crystal & space group & functional & mean La–neighbor distance (14 nearest neighbors) [Å] & mean Gd–neighbor distance (14 nearest neighbors) [Å] \\
\hline
Mg2LaGdSc4Pt4 & C2/m & PBEsol & 3.318 & 3.290 \\